Simulation summary

Calculations on Sc2RuCu (Fm-3m) with r²SCAN yield a bulk modulus B of 125 GPa.
Calculations on CaHfPb$_2$O$_6$ (F$\bar{4}$3m) with GGA-PBEsol yield a softest optical mode frequency at q = 0 (negative if unstable) of -219.6 1/cm, an ε$_∞$ (isotropic average) of 5.799, a threshold energy for strong absorption (10 per micrometer) of 3.538 eV, a 589 nm reflectivity of 19.85 %, an index of refraction at 589 nm of 2.607 and an extinction coefficient κ (λ = 589 nm) of 0.000.